Simulation summary

crystal	case	theory	remark	energy change on moving the solute from a substitutional site in bulk Ru to the segregation site [eV]
Sn at the Σ13 (31-40)[0001] symmetric tilt grain boundary in hcp Ru	substituting on the most open Ru site, one solute atom per 0.83 nm²	r2SCAN	this method missed its lab check	-1.17